We ran PET-OMAD-S (machine-learned potential) on Si4Ge3C [P-43m] and found that its energy of mixing from SiC and SiGe in the F-43m structure is 223.2 meV/atom.